Li₄Pb₂SnGeS₄Se₄ [No. 3] by DFT (PBEsol) (remark: doubtful) -> effective mass of electrons 0.44 m_e